Simulation summary

* Sr3Ti2SnO9 (P-3m1): rigid-ion Morse (force field) mean atomic volume 13 Å³ per atom
* MnPdNi4 (F-43m): HISS (remark: doubtful) mean atomic volume 13 Å³ per atom
* MgCd3Zn2Se6 (P3m1), under biaxial strain of +0.8% in the (11-20) plane: DFT-r2SCAN strain energy Es 0.903 meV/atom, mean in-plane normal stress in the tension-positive convention 0.686 GPa
* Cd3ZnSe4 (P-43m): DFT-HSE06 calculated direct band gap 1.696 eV